DFT results

Task: estimate the r2SCAN+rVV10//rev-vdW-DF2 result for RuH2(PF3)2* on Al-terminated RuAl(100) (remark: the same calculation in rev-vdW-DF2 missed its lab check; some starts fell apart, so it may be short-lived).
Answer: formation energy taking Ru(s), HF(g), PH3(g) and H2(g) as the reference states -7.46 eV

Task: estimate the optB88-vdW//rev-vdW-DF2 result for CCCCHO/Ru(10-11) (remark: the same calculation in rev-vdW-DF2 missed its lab check).
Answer: energy of formation from CH4(g), H2O(g) and H2(g) 4.44 eV

Task: estimate the optB88-vdW//rev-vdW-DF2 result for CHCCHC/Ir(111) (remark: the same calculation in rev-vdW-DF2 missed its lab check).
Answer: formation energy ΔE_f with respect to gaseous CH4 and H2 4.47 eV

Task: estimate the RPBE//rev-vdW-DF2 result for star-C4 adsorbed on Al/Sc-terminated Al3Sc(111) (star-C4: three bare carbon atoms around a fourth) (remark: the same calculation in rev-vdW-DF2 missed its lab check).
Answer: formation energy ΔE_f with respect to gaseous CH4 and H2 8.03 eV

Task: estimate the r2SCAN meta-GGA result for an O vacancy near the interface of Hf0.5Zr0.5O2/SiO2 on the Si(001) substrate (0.4 Å into the amorphous SiO2 from interface 3, the second interface of SiO2 with Hf0.5Zr0.5O2, at a site bonded to 1 Hf + 1 Si + 1 Zr, Fermi level at the VBM of Si, against O2 molecules) (remark: one site in one model; not checked against measurements).
Answer: formation energy of the 0 charge state 5.70 eV

Task: estimate the rev-vdW-DF2 result for Ta(N(CH3)2)4(NH3) adsorbed on N-terminated ε-TaN(10-11) (remark: this method missed its lab check; some starts fell apart, so it may be short-lived).
Answer: formation energy taking Ta(s), CH4(g), NH3(g) and H2(g) as the reference states 3.33 eV

Q: What does r2SCAN+rVV10//rev-vdW-DF2 give for Mo(CH2CHCH2)Cp adsorbed on Mo(110) (remark: the same calculation in rev-vdW-DF2 missed its lab check)?
A: The reaction energy of formation from solid molybdenum, gaseous CH4 and gaseous H2 is 6.72 eV.

Task: estimate the HISS result for the O-site N dopant in amorphous InGaZnO (In/Ga/Zn = 1/4/1) (averaged across sites, E_F at the CBM, relative to half the N2 and half the O2 energies) (remark: a learned potential made the glass; not checked against measurements, and a related check on crystals missed).
Answer: energy required to form the defect in charge state +1 6.29 eV and energy required to form the defect in charge state -1 3.34 eV

Task: estimate the RPBE//rev-vdW-DF2 result for the cyclo[CCH2CHCHCHCHCHCH] ring adsorbed on Si-terminated PtSi(011) (b < a < c setting) (remark: the same calculation in rev-vdW-DF2 missed its lab check).
Answer: formation energy ΔE_f with respect to gaseous CH4 and H2 10.00 eV

Task: estimate the optB88-vdW//rev-vdW-DF2 result for CH2N(CH2)CHC adsorption on Ni-terminated δ-Ni2Si(100), axes ordered b < a < c (remark: the same calculation in rev-vdW-DF2 missed its lab check).
Answer: energy of formation from CH4(g), NH3(g) and H2(g) 5.48 eV

Q: What does HSE06 hybrid DFT give for interstitial fluorine in amorphous indium gallium zinc oxide (In:Ga:Zn = 4:2:3) (fluoride site at q = -1, bond lengths F–Zn 2.14 Å, F–In 2.26 and 2.30 Å, Fermi level at the CBM, relative to ½F2) (remark: a learned potential made the glass; not checked against measurements; one site in one model)?
A: The energy required to form the defect in charge state -1 is -3.38 eV.

Q: What does rev-vdW-DF2 give for Ir(PF3)4 on Al/Ir-terminated IrAl(110) (remark: this method missed its lab check; some starts fell apart, so it may be short-lived)?
A: The formation energy taking Ir(s), HF(g), PH3(g) and H2(g) as the reference states is -8.76 eV.

Q: What does RPBE//rev-vdW-DF2 give for SiH2N(CH3)2 adsorbed on Si-terminated C49-TiSi2(021) (axes a < c < b) (remark: the same calculation in rev-vdW-DF2 missed its lab check)?
A: The E_f (vs. CH4(g), NH3(g), SiH4(g), H2(g)) is 2.07 eV.

Task: estimate the r2SCAN+rVV10//rev-vdW-DF2 result for AlCp adsorbed on Al-terminated Al3Ti(110) (remark: the same calculation in rev-vdW-DF2 missed its lab check).
Answer: formation energy (against AlCp(g)) -2.32 eV and reaction energy of formation from solid aluminum, gaseous CH4 and gaseous H2 5.42 eV

Task: estimate the HSE06 (relaxed in HSE06) result for self-trapped holes (a peroxide at charge +2) in amorphous In-Zn oxide (In:Zn = 2:1) (on atoms within a few Å of an O site at the top of the valence band, originally bonded to Zn at 1.90 Å, Zn at 1.91 Å, Zn at 1.98 Å, Zn at 2.11 Å, Fermi level at the conduction band minimum, against the perfect film) (remark: a learned potential made the glass; not checked against measurements, and a related check on crystals missed; one site in one model).
Answer: energy required to form the defect in charge state +2 2.65 eV

Task: estimate the HSE06 hybrid DFT result for Cl on O's site in amorphous In-Zn oxide (In:Zn = 1:3) (at an O site originally bonded to In at 2.08 Å, In at 2.11 Å, Zn at 2.15 Å, In at 2.35 Å, Fermi level at the conduction band minimum, against ½Cl2 and ½O2) (remark: a learned potential made the glass; not checked against measurements; one site in one model; in a larger cell the conduction band may take its electrons).
Answer: energy required to form the defect in charge state -1 4.52 eV

Task: estimate the HSE06 hybrid DFT result for O interstitial in amorphous InGaZnO4 (mean over 3 sites with 1 In + 1 Ga + 2 Zn around the defect's anion, Fermi level at the conduction band minimum, against ½O2) (remark: a learned potential made the glass; not checked against measurements, and a related check on crystals missed).
Answer: energy required to form the defect in charge state -2 -0.87 eV

Task: estimate the r2SCAN+rVV10//rev-vdW-DF2 result for AlI4 on the Al-terminated (001) surface of θ-phase CuAl2 (remark: the same calculation in rev-vdW-DF2 missed its lab check; an adsorbate has partly split; some starts fell apart, so it may be short-lived).
Answer: reaction energy of formation from solid aluminum, gaseous HI and gaseous H2 -6.54 eV

Task: estimate the rev-vdW-DF2 result for SiH2N(CH3)2 adsorbed on Si-terminated Mo3Si(110) (remark: this method missed its lab check).
Answer: E_f (vs. CH4(g), NH3(g), SiH4(g), H2(g)) -0.31 eV

Task: estimate the DD-PBE0 result for one added water molecule (whole or as two hydroxyls) in amorphous Ga-Zn oxide (Ga:Zn = 5:1) (at a site beside a void where it rests at charge 0 as two hydroxyls, with O bonded to Ga at 1.93 Å, Ga at 2.10 Å, and O bonded to Ga at 1.90 Å, Ga at 1.97 Å, Fermi level at the conduction band minimum, against water vapour) (remark: a learned potential made the glass; not checked against measurements, and a related check on crystals missed; without dispersion; one site in one model).
Answer: energy required to form the defect in charge state 0 0.15 eV

Q: What does DD-PBE0 give for interstitial Cl in amorphous In-Ga-Zn oxide (In:Ga:Zn = 4:1:1) (at a site where it rests at charge -1 as a chloride ion, with Cl bonded to In at 2.59 Å, In at 2.72 Å, In at 2.72 Å, Fermi level at the conduction band minimum, against ½Cl2) (remark: a learned potential made the glass; not checked against measurements; one site in one model)?
A: The energy required to form the defect in charge state -1 is -0.80 eV.

Task: estimate the optB88-vdW//rev-vdW-DF2 result for Mo(N(CH3)2)2 adsorbed on Si-terminated hexagonal MoSi2(10-11) (remark: the same calculation in rev-vdW-DF2 missed its lab check).
Answer: formation energy taking Mo(s), CH4(g), NH3(g) and H2(g) as the reference states 2.31 eV

Task: estimate the r2SCAN+rVV10//rev-vdW-DF2 result for CN adsorbed on Rh(111) precovered with 4.0 C per nm² (1.01 nm² cell) (remark: the same calculation in rev-vdW-DF2 missed its lab check on clean surfaces; the layer rearranges into a higher form than its reference, and a lower one may exist; the slab's lower magnetic state isn't used).
Answer: energy of formation from CH4(g), NH3(g) and H2(g) 2.78 eV and adsorption energy relative to that on the clean surface (positive = destabilized) 0.46 eV

Q: What does HISS give for N on O's site in amorphous In-Ga-Zn oxide (In:Ga:Zn = 3:2:1) (at an O site originally bonded to Ga at 1.88 Å, Zn at 2.15 Å, In at 2.17 Å, Ga at 2.25 Å, Fermi level at the conduction band minimum, against ½N2 and ½O2) (remark: a learned potential made the glass; not checked against measurements, and a related check on crystals missed; a single hole may be bound too weakly; one site in one model)?
A: The energy required to form the defect in charge state 0 is 4.55 eV.

Q: What does DD-PBE0 give for the O-site N dopant in amorphous InGaZnO (In/Ga/Zn = 2/1/2) (O site with d(O–Ga) = 1.90 Å and d(O–In) = 2.04, 2.11 Å in the defect-free cell, ε_F at CBM, μ = ½E(N2) and ½E(O2)) (remark: a learned potential made the glass; not checked against measurements, and a related check on crystals missed; a single hole may be bound too weakly; one site in one model)?
A: The energy required to form the defect in charge state 0 is 4.77 eV.

Q: What does HISS give for one N atom replacing one O atom in amorphous Ga-Zn oxide (Ga:Zn atomic ratio 2:1) (on a threefold O site with Ga (1.82, 1.84 Å) and Zn (1.95 Å) neighbors in the defect-free host, Fermi energy at the conduction band edge, with respect to ½N2 and ½O2) (remark: a learned potential made the glass; not checked against measurements, and a related check on crystals missed; a single hole may be bound too weakly; one site in one model)?
A: The energy required to form the defect in charge state 0 is 4.68 eV.

Task: estimate the HSE06 hybrid DFT result for an O vacancy near the interface of amorphous HfO2 on amorphous In2O3 (4.2 Å into the amorphous HfO2 from interface 2, at a site bonded to 3 Hf, Fermi level at the VBM of amorphous In2O3, against O2 molecules) (remark: one site in one model; a lower structure may be missing; not checked against measurements).
Answer: formation energy of the +2 charge state -0.53 eV

Q: What does HISS give for V_O defect in the interface region of a-HfO2 on a-InGa3Zn2O8 (layer: amorphous InGa3Zn2O8, distance from interface 2: 4.0 Å, bonded atoms: 1 Ga + 3 In, Fermi level: VBM of a-InGa3Zn2O8, reference: O2 molecules) (remark: one site in one model; the defect moves or rebonds away from this site; not converged with the cell's size; not checked against measurements)?
A: The formation energy of the +1 charge state is -0.33 eV.

Q: What does optB88-vdW//rev-vdW-DF2 give for COOH/Ni(111) (remark: the same calculation in rev-vdW-DF2 missed its lab check)?
A: The energy of formation from H2O(g), CH4(g) and H2(g) is 1.35 eV.

Q: What does rev-vdW-DF2 give for Hf(HCl)(NH2)Cl2 on Hf/N-terminated HfN(100) (remark: this method missed its lab check; the program warned about an electronic state)?
A: The formation energy taking Hf(s), HCl(g), NH3(g) and H2(g) as the reference states is -6.24 eV.

Task: estimate the HISS result for interstitial H near the orthorhombic HfO2(100)/amorphous SiO2 interface (0.8 Å into the amorphous SiO2 from interface 2, bonded to 1 O at charge +1, bonded to 2 Hf at charge -1, Fermi level at the VBM of orthorhombic HfO2, against H2 molecules) (remark: one site in one model; its depth differs with its charge; not checked against measurements).
Answer: formation energy of the -1 charge state 6.19 eV

Task: estimate the r2SCAN meta-GGA result for V_O near the interfaces of SiO2 on the two polar faces of 4H-SiC (2.5 Å into the amorphous SiO2 from interface 2, the C face, (000-1), of 4H-SiC against SiO2, at a site bonded to 2 Si, Fermi level at the VBM of 4H-SiC, against O2 molecules) (remark: one site in one model; not checked against measurements).
Answer: formation energy of the +2 charge state 6.11 eV, formation energy of the +1 charge state 6.44 eV, formation energy of the 0 charge state 6.00 eV, formation energy of the -1 charge state 9.20 eV and formation energy of the -2 charge state 12.86 eV